According to PBEsol, the (11-20) surface of PdS (P63/mmc) (10.8 Å film) has a mean distance to the nearest neighbour of 2.436 Å, a distance between the film's outermost nuclei of 8.956 Å and a shortest distance between two atoms of 2.381 Å.
At the HSE06 level, the (11-20) surface plane of MgCd2Hg2Te5 (magnesium cadmium mercury telluride) (#160) (9.2 Å thick layer) shows a mean distance to the nearest neighbour of 2.773 Å, a distance between the film's outermost nuclei of 7.487 Å and a shortest distance between two atoms of 2.744 Å.
According to r2SCAN, an intermetallic Ti2TaIr(110) slab (#123) (8.7 Å thick layer) has a mean distance to the nearest neighbour of 2.643 Å, a distance between the film's outermost nuclei of 6.713 Å and a shortest distance between two atoms of 2.558 Å.
According to r2SCAN, an intermetallic MnIr4(110) slab (#87) (12.7 Å thick layer) (remark: not the ground state) has a mean distance to the nearest neighbour of 2.596 Å, a distance between the film's outermost nuclei of 11.51 Å and a shortest distance between two atoms of 2.538 Å.